First-principles data

We ran rev-vdW-DF2//r²SCAN+rVV10 on gaseous Al(NMe2)3 (remark: only r2SCAN+rVV10 has a lab check's verdict) and found that its dimerisation energy (per dimer, negative if bound) is -1.89 eV.
We ran rev-vdW-DF2//r²SCAN+rVV10 on gaseous Ga(NMe2)3 (remark: only r2SCAN+rVV10 has a lab check's verdict) and found that its dimerisation energy (per dimer, negative if bound) is -1.49 eV.
We ran r²SCAN+rVV10 on gaseous In(NMe2)3 and found that its dimerisation energy (per dimer, negative if bound) is -2.11 eV.